| Compound | Space group | System | Method | Remark | Result |
|---|---|---|---|---|---|
| GdPb2Sn3 | P-42_1m, tetragonal | - | PBE+U | - | volume per atom 42 Å3/atom |
| ReSSe | - | sheet | LDA | - | DOS within ~0.2 eV of E_F 0.259 states/eV per atom |
| W3MoGeSi7 | Amm2, orthorhombic | - | revTPSS | doubtful: it includes the strain energy of another functional's geometry | ΔE_f -0.5 eV per atom |
| Cs2Cu2Br3Cl3 | Fmm2, orthorhombic | - | PBEsol | - | volume per atom 28 Å3/atom |